the gas-phase dissociative ionization e⁻ + IrF3(NH2) → IrF3 + NH2⁺ + 2 e⁻ by ωB97M-V//ωB97X-D3(BJ) (remark: not checked against measurements) -> E_th (thermochemical, 0 K) 14.14 eV
formation of the CO⁺/RuBr(CO)3⁻ ion pair in electron collisions with free RuBr(CO)4 molecules by PBE0-D3(BJ)//ωB97X-D3(BJ) (remark: not checked against measurements) -> E_th (thermochemical, 0 K) 12.36 eV
gas-phase dissociative ionization e⁻ + Y(SMe)3 → Y(SMe)2⁺ + SMe + 2 e⁻ by PBE0-D3(BJ)//ωB97X-D3(BJ) (remark: not checked against measurements) -> E_th (thermochemical, 0 K) 9.53 eV
TaFCl2⁺ + Cl + 2e⁻ channel in electron ionization of gaseous TaFCl3 by PBE0-D3(BJ)//ωB97X-D3(BJ) (remark: not checked against measurements) -> E_th (thermochemical, 0 K) 12.03 eV
process SiHF2I(g) + e⁻ → SiF2I(g) + H⁺(g) + 2e⁻ by B2GP-PLYP-D3(BJ)//ωB97X-D3(BJ) (remark: not checked against measurements) -> E_th (thermochemical, 0 K) 17.44 eV
gas-phase dissociative ionization e⁻ + MoCl4(OtBu) → MoCl3(OtBu)⁺ + Cl + 2 e⁻ by r2SCAN-D4//ωB97X-D3(BJ) (remark: not checked against measurements) -> E_th (thermochemical, 0 K) 10.13 eV
loss of Cl⁻ from HCOCl on gas-phase electron attachment to leave neutral HCO by ωB97M-V//ωB97X-D3(BJ) (remark: not checked against measurements) -> E_th (thermochemical, 0 K) -0.04 eV
gas-phase dissociative electron attachment e⁻ + MoMe(CO)3 → Mo(CO)3⁻ + CH3 by ωB97M-V//ωB97X-D3(BJ) (remark: not checked against measurements; unsure, as CCSD(T) disagrees) -> E_th (thermochemical, 0 K) 0.68 eV
dissociative attachment process e + MnOCl → O + MnCl⁻ in the gas phase by PBE0-D3(BJ)//ωB97X-D3(BJ) (remark: not checked against measurements) -> E_th (thermochemical, 0 K) 2.73 eV
gas-phase ion-pair formation e⁻ + Hf(NH2)(NMe2) → Hf(NH2)⁺ + NMe2⁻ + e⁻ by B2GP-PLYP-D3(BJ)//ωB97X-D3(BJ) (remark: not checked against measurements) -> E_th (thermochemical, 0 K) 9.88 eV
gas-phase dissociative ionization e⁻ + LaHEt2 → LaEt2 + H⁺ + 2 e⁻ by r2SCAN-D4//ωB97X-D3(BJ) (remark: not checked against measurements) -> E_th (thermochemical, 0 K) 16.51 eV
gas-phase dissociative ionization e⁻ + SiMe(OSiH3) → SiMe⁺ + SiH3O + 2 e⁻ by PBE0-D3(BJ)//ωB97X-D3(BJ) (remark: not checked against measurements) -> E_th (thermochemical, 0 K) 12.26 eV